Computed values

According to optB86b-vdW, NaInSe2 (R-3m, rhombohedral) has a cell parameter a of 4.004 Å and a cell length c of 20.905 Å. Experiment gives NaInSe2 (R-3m) a = 3.972, c = 20.89 Å (CsCl2I type).